First-principles data

## ZnTe (F-43m) with Ga on 6.25% of the Zn sites (1.1×10²¹ cm⁻³), periodic array of neutral dopants, at the undoped r2SCAN+rVV10 lattice, no spin-orbit coupling
HSE06 on r2SCAN geometries results
remark: not checked against measurements; unreliable, as the coarse k-mesh may polarize the carriers falsely; its carriers are neither clearly free nor bound
VBM spin splitting (minority − majority): 0.029 eV